Computed values

α-tin monoxide, starting from Cmca polymorph 2 by rev-vdW-DF2 -> relative energy per atom vs. the Cmce (form 1) polymorph -118.7 meV per atom